DFT results

orthorhombic PdNiSi2 (space group Pmc21)
functional: DFT-r2SCAN
formation enthalpy: -0.48 eV/atom

monoclinic BiBr3 (bismuth tribromide) (space group C2/m)
functional: PBEsol+D3(BJ)
remark: doubtful: it includes the strain energy of another functional's geometry
formation enthalpy: -1.00 eV/atom
experimental value: BiBr3 (P21/c): formation enthalpy -276.1 kJ/mol (298 K)

CdZn2S2Se (space group Imm2)
functional: PET-OMAD-S (machine-learned potential)
formation enthalpy: -0.71 eV/atom

trigonal Sn4S4Te3Se (space group P3m1)
functional: PET-MAD-S 1.6+D3(BJ) (machine-learned potential)
formation enthalpy: -0.35 eV/atom

cubic Ag3AsO4 (silver(I) arsenate) (space group P-43n)
functional: MACE-MPA-0 (machine-learned potential)
formation enthalpy: -0.75 eV/atom
experimental value: formation enthalpy -634.29 kJ/mol (298.15 K)

orthorhombic CuIn4 (space group Ccce)
functional: PET-MAD-S 1.6 (machine-learned potential)
formation enthalpy: -0.02 eV/atom

K2PtCl6-type Rb2WCl6
functional: DFT (LDA)
formation enthalpy: -1.58 eV/atom
experimental value: formation enthalpy -1429 kJ/mol (single crystal, 298 K)

monoclinic BaSrTi2O6 (BST50) (space group Cm)
functional: r2SCAN+D3(BJ)
formation enthalpy: -3.48 eV/atom

monoclinic In3AlGaP5 (space group Cm)
functional: DFT-PBE
formation enthalpy: -0.33 eV/atom

Ba3SrNb2O9 (space group P-3m1)
functional: PW91
formation enthalpy: -3.03 eV/atom

orthorhombic HfTi3Si2Ge2 (space group Fmmm)
functional: DFT (LDA)
remark: doubtful: it includes the strain energy of another functional's geometry
formation enthalpy: -0.52 eV/atom

monoclinic Li3In2CoO6 (space group C2/m)
functional: DFT-PBEsol
formation enthalpy: -1.69 eV/atom

monoclinic PtPdS4 (space group P2/m)
functional: rev-vdW-DF2
formation enthalpy: -0.40 eV/atom

monoclinic CdMg2ZnO4 (space group Pm)
functional: DFT-PBEsol
formation enthalpy: -1.96 eV/atom

monoclinic Mg2SnGe5O8 (space group Pm)
functional: SevenNet-l3i5 (machine-learned potential)
formation enthalpy: -1.43 eV/atom

rhombohedral InGaSeTe (space group R3m)
functional: revPBE+D3(BJ)
remark: doubtful: it includes the strain energy of another functional's geometry
formation enthalpy: -0.35 eV/atom